DFT results

HSE06-D3(BJ)//r²SCAN+rVV10 gives the reaction Al(CH3COO)* + CH3COOH(g) → Al(CH3COO)2* + H* (on O) at a top Al atom (originally bonded to 3 O) on clean α-Al2O3(0001) (1.37 nm² slab cell) (remark: not checked against measurements) a ΔE_uptake of the ligand of -3.51 eV.